Computed values

At the HSE06 level, CrMoO$_{4}$F (space group P4/nmm) shows a high-frequency relative permittivity of 3.82, a refractive index of 1.95, a birefringence of 0.311, a below-bandgap Fresnel reflectance of 0.104 and a clamped-ion polarisability of 10.6 Å³ per formula unit.
At the r²SCAN+U level, YCo$_{3}$O$_{6}$ (space group C2/m) shows a vibrational Helmholtz free energy at 50 K of 81 meV atom⁻¹, a vibrational Helmholtz free energy at 100 K of 80 meV atom⁻¹, a vibrational Helmholtz free energy at 200 K of 75 meV atom⁻¹, a vibrational Helmholtz free energy at 298 K of 64 meV atom⁻¹, a vibrational Helmholtz free energy at 600 K of -3 meV atom⁻¹ and a vibrational Helmholtz free energy at 1000 K of -146 meV atom⁻¹.